First-principles data

cubic BiSnTi6 (space group Pm-3, cubic); DFT-r2SCAN; Bi 6s orbital occupancy per atom: 1.6; occupied Bi 6s band center relative to the Fermi level: -12.18 eV; Bi 6p orbital occupancy per atom: 3.8; occupied Bi 6p band center relative to the Fermi level: -3.99 eV
orthorhombic Cu6Pt5Ni (space group Immm, orthorhombic); DFT-r2SCAN; Ni 3d orbital occupancy per atom: 8.8; occupied Ni 3d band center relative to the Fermi level: -1.77 eV; Pt 5d orbital occupancy per atom: 9.2; occupied Pt 5d band center relative to the Fermi level: -3.10 eV; Cu 3d orbital occupancy per atom: 9.7; occupied Cu 3d band center relative to the Fermi level: -2.46 eV
Ba2InGa2As4 (space group C2/m); r²SCAN+rVV10; Ba 5p orbital occupancy per atom: 6.0; occupied Ba 5p band center relative to the Fermi level: -14.40 eV; In 5s orbital occupancy per atom: 1.2; occupied In 5s band center relative to the Fermi level: -5.31 eV; In 5p orbital occupancy per atom: 1.6; Ga 4s orbital occupancy per atom: 1.1
cubic AlCuPdNi (space group F-43m, cubic); DFT-r2SCAN; Ni 3d orbital occupancy per atom: 9.0; occupied Ni 3d band center relative to the Fermi level: -1.75 eV; Pd 4d orbital occupancy per atom: 9.4; occupied Pd 4d band center relative to the Fermi level: -4.00 eV; Cu 3d orbital occupancy per atom: 9.7; occupied Cu 3d band center relative to the Fermi level: -2.88 eV
monoclinic C3H7ClFN (space group P21/c, monoclinic); r²SCAN+rVV10; C 2p orbital occupancy per atom: 2.7; barycentre of the filled part of the C 2p band referenced to the valence band edge E_v: -5.05 eV; H 1s orbital occupancy per atom: 0.6; barycentre of the filled part of the H 1s band referenced to the valence band edge E_v: -5.62 eV; N 2p orbital occupancy per atom: 3.4; barycentre of the filled part of the N 2p band referenced to the valence band edge E_v: -6.39 eV
tetragonal GaRuMg2Sr (space group P4/mmm, tetragonal); DFT-r2SCAN; Ru 4d orbital occupancy per atom: 8.1; occupied Ru 4d band center relative to the Fermi level: -1.80 eV; Ga 4s orbital occupancy per atom: 1.5; occupied Ga 4s band center relative to the Fermi level: -5.91 eV; Ga 4p orbital occupancy per atom: 2.8; occupied Ga 4p band center relative to the Fermi level: -1.96 eV
orthorhombic InScCa2O5 (space group Cmc21, orthorhombic); DFT-r2SCAN; O 2p orbital occupancy per atom: 5.1; barycentre of the filled part of the O 2p band referenced to the valence band edge E_v: -1.60 eV
rhombohedral Ni15Mn2La2 (space group R-3m, rhombohedral); DFT-r2SCAN; Ni 3d orbital occupancy per atom: 8.8; occupied Ni 3d band center relative to the Fermi level: -2.06 eV
monoclinic Zn2Rb2Si8O19 (space group C2, monoclinic); DFT-r2SCAN; Rb 4p orbital occupancy per atom: 6.0; barycentre of the filled part of the Rb 4p band referenced to the valence band edge E_v: -8.36 eV; Zn 3d orbital occupancy per atom: 9.9; barycentre of the filled part of the Zn 3d band referenced to the valence band edge E_v: -3.60 eV; Si 3p orbital occupancy per atom: 0.9; barycentre of the filled part of the Si 3p band referenced to the valence band edge E_v: -5.02 eV
tetragonal Ga4CuRh3La2 (space group P-4m2, tetragonal); DFT-r2SCAN; La 5d orbital occupancy per atom: 2.0; occupied La 5d band center relative to the Fermi level: -2.66 eV; La 4f orbital occupancy per atom: 0.2; occupied La 4f band center relative to the Fermi level: -1.79 eV; Rh 4d orbital occupancy per atom: 8.4; occupied Rh 4d band center relative to the Fermi level: -2.47 eV
orthorhombic VAsO4 (space group Pnna, orthorhombic); DFT-r2SCAN; V 3d orbital occupancy per atom: 2.9; barycentre of the filled part of the V 3d band referenced to the valence band edge E_v: -3.98 eV; As 4s orbital occupancy per atom: 1.5; barycentre of the filled part of the As 4s band referenced to the valence band edge E_v: -7.34 eV; As 4p orbital occupancy per atom: 1.6; barycentre of the filled part of the As 4p band referenced to the valence band edge E_v: -4.26 eV
Y2HfN3 (space group P-3m1); DFT-r2SCAN; Y 4d orbital occupancy per atom: 1.6; occupied Y 4d band center relative to the Fermi level: -3.79 eV; Hf 5d orbital occupancy per atom: 2.1; occupied Hf 5d band center relative to the Fermi level: -4.55 eV; N 2p orbital occupancy per atom: 4.2; occupied N 2p band center relative to the Fermi level: -4.22 eV
Mg3Hg (space group R32); DFT-r2SCAN; Hg 5d orbital occupancy per atom: 9.9; occupied Hg 5d band center relative to the Fermi level: -8.16 eV
trigonal RhTlCsF6 (space group P312, trigonal); DFT-r2SCAN; Rh 4d orbital occupancy per atom: 6.8; barycentre of the filled part of the Rh 4d band referenced to the valence band edge E_v: -2.80 eV; F 2p orbital occupancy per atom: 5.6; barycentre of the filled part of the F 2p band referenced to the valence band edge E_v: -3.90 eV
orthorhombic In4MgSr (space group Immm, orthorhombic); DFT-r2SCAN; In 5s orbital occupancy per atom: 1.2; occupied In 5s band center relative to the Fermi level: -5.71 eV; In 5p orbital occupancy per atom: 2.5; occupied In 5p band center relative to the Fermi level: -2.65 eV
monoclinic Bi2LaBaSe6 (space group P21/c, monoclinic); r²SCAN+rVV10; Ba 5p orbital occupancy per atom: 6.0; barycentre of the filled part of the Ba 5p band referenced to the valence band edge E_v: -13.32 eV; La 5d orbital occupancy per atom: 1.8; La 4f orbital occupancy per atom: 0.2; barycentre of the filled part of the La 4f band referenced to the valence band edge E_v: -1.88 eV; Bi 6s orbital occupancy per atom: 1.9
tetragonal ScLaBaO4 (space group I4mm, tetragonal); DFT-r2SCAN; Ba 5p orbital occupancy per atom: 5.9; barycentre of the filled part of the Ba 5p band referenced to the valence band edge E_v: -10.46 eV; La 5d orbital occupancy per atom: 1.2; barycentre of the filled part of the La 5d band referenced to the valence band edge E_v: -1.96 eV; La 4f orbital occupancy per atom: 0.2; barycentre of the filled part of the La 4f band referenced to the valence band edge E_v: -1.25 eV
orthorhombic Zn4YCa (space group Immm, orthorhombic); DFT-r2SCAN; Y 4d orbital occupancy per atom: 2.8; occupied Y 4d band center relative to the Fermi level: -1.77 eV; Zn 3d orbital occupancy per atom: 10; occupied Zn 3d band center relative to the Fermi level: -7.24 eV
orthorhombic Cu2La3Ge3 (space group Cmcm, orthorhombic); DFT-r2SCAN; La 5d orbital occupancy per atom: 2.1; occupied La 5d band center relative to the Fermi level: -2.28 eV; La 4f orbital occupancy per atom: 0.2; occupied La 4f band center relative to the Fermi level: -1.78 eV; Cu 3d orbital occupancy per atom: 9.7; occupied Cu 3d band center relative to the Fermi level: -3.47 eV
monoclinic Pt4RhTi (space group C2/m, monoclinic); DFT-r2SCAN; Ti 3d orbital occupancy per atom: 2.7; occupied Ti 3d band center relative to the Fermi level: -2.79 eV; Rh 4d orbital occupancy per atom: 8.2; occupied Rh 4d band center relative to the Fermi level: -2.86 eV; Pt 5d orbital occupancy per atom: 8.9; occupied Pt 5d band center relative to the Fermi level: -3.69 eV
rhombohedral Au2Ti5C3 (space group R-3m, rhombohedral); DFT-r2SCAN; Ti 3d orbital occupancy per atom: 2.8; occupied Ti 3d band center relative to the Fermi level: -2.56 eV; Au 5d orbital occupancy per atom: 9.6; occupied Au 5d band center relative to the Fermi level: -4.74 eV; C 2p orbital occupancy per atom: 3.4; occupied C 2p band center relative to the Fermi level: -3.38 eV
hexagonal BiLiNa2 (space group P63/mmc, hexagonal); r²SCAN+rVV10; Bi 6s orbital occupancy per atom: 1.8; barycentre of the filled part of the Bi 6s band referenced to the valence band edge E_v: -9.81 eV; Bi 6p orbital occupancy per atom: 4.8; barycentre of the filled part of the Bi 6p band referenced to the valence band edge E_v: -1.22 eV
orthorhombic InSc2Se4 (space group Cmcm, orthorhombic); DFT-r2SCAN; Sc 3d orbital occupancy per atom: 1.6; In 5s orbital occupancy per atom: 1.4; occupied In 5s band center relative to the Fermi level: -4.21 eV; In 5p orbital occupancy per atom: 1.3; Se 4p orbital occupancy per atom: 4.7; occupied Se 4p band center relative to the Fermi level: -3.17 eV
C10H24Mn2O14 (space group P-1); r²SCAN+rVV10; O 2p orbital occupancy per atom: 4.9; barycentre of the filled part of the O 2p band referenced to the valence band edge E_v: -5.18 eV
TaW2MoB4 (space group Pmm2); DFT-r2SCAN; Ta 5d orbital occupancy per atom: 4.0; occupied Ta 5d band center relative to the Fermi level: -4.09 eV; W 5d orbital occupancy per atom: 4.9; occupied W 5d band center relative to the Fermi level: -4.12 eV; Mo 4d orbital occupancy per atom: 5.2; occupied Mo 4d band center relative to the Fermi level: -4.01 eV
rhombohedral AlGaMgGe (space group R3m, rhombohedral); DFT-r2SCAN; Ga 4s orbital occupancy per atom: 1.3; occupied Ga 4s band center relative to the Fermi level: -5.85 eV; Ga 4p orbital occupancy per atom: 2.5; occupied Ga 4p band center relative to the Fermi level: -2.87 eV; Al 3p orbital occupancy per atom: 2.0; occupied Al 3p band center relative to the Fermi level: -4.34 eV
cubic SnZnPt (space group F-43m, cubic); DFT-r2SCAN; Sn 5p orbital occupancy per atom: 3.0; occupied Sn 5p band center relative to the Fermi level: -3.56 eV
HgMnTeO6 (space group P312); r²SCAN+U; Hg 5d orbital occupancy per atom: 9.9; barycentre of the filled part of the Hg 5d band referenced to the valence band edge E_v: -4.47 eV; Mn 3d orbital occupancy per atom: 4.8; barycentre of the filled part of the Mn 3d band referenced to the valence band edge E_v: -3.85 eV; Te 5s orbital occupancy per atom: 0.7; barycentre of the filled part of the Te 5s band referenced to the valence band edge E_v: -9.62 eV
monoclinic C12H8CuI2N2O4 (space group P21/c, monoclinic); r²SCAN+rVV10; N 2p orbital occupancy per atom: 3.6; barycentre of the filled part of the N 2p band referenced to the valence band edge E_v: -5.50 eV; H 1s orbital occupancy per atom: 0.7; barycentre of the filled part of the H 1s band referenced to the valence band edge E_v: -6.43 eV; Cu 3d orbital occupancy per atom: 9.3; barycentre of the filled part of the Cu 3d band referenced to the valence band edge E_v: -2.31 eV
tetragonal PdRh4Ca2Sb3 (space group P-4m2, tetragonal); DFT-r2SCAN; Sb 5p orbital occupancy per atom: 3.5; occupied Sb 5p band center relative to the Fermi level: -4.02 eV
Ce2TaS6 (space group P21/c); DFT-r2SCAN; Ce 5d orbital occupancy per atom: 1.9; Ce 4f orbital occupancy per atom: 1.1; occupied Ce 4f band center relative to the Fermi level: -0.85 eV; Ta 5d orbital occupancy per atom: 3.5; S 3p orbital occupancy per atom: 4.5; occupied S 3p band center relative to the Fermi level: -2.68 eV
orthorhombic AuBaSb2 (space group Cmcm, orthorhombic); r²SCAN+rVV10; Ba 5p orbital occupancy per atom: 6.0; occupied Ba 5p band center relative to the Fermi level: -14.02 eV; Au 5d orbital occupancy per atom: 9.7; occupied Au 5d band center relative to the Fermi level: -5.10 eV; Sb 5s orbital occupancy per atom: 1.8; occupied Sb 5s band center relative to the Fermi level: -9.40 eV